Simulation summary

Ni4 Rh1 (#87), (110) surface, film thickness 7.9 Å by LDA -> net moment 0.68 μB/atom